Crystal	System	Method	Remark	Length of the new I-Hf bond in the product [Å]
amorphous HfO2 with 6.7 F per nm²	ligand transfer F* + HI → I* + HF, which hands I to a top Hf atom (originally bonded to 5 F and 1 O), 1.19 nm² cell	r²SCAN+rVV10	one patch of a glass that a learned potential made; the surface is metastable, as it has a lower form	3.51